MoS3Ti (P2_1/m) by DFT-LDA -> calculated band gap 0.00 eV
HfRhGe (P-62m), at 2 GPa by r2SCAN meta-GGA -> change in volume -1.003 %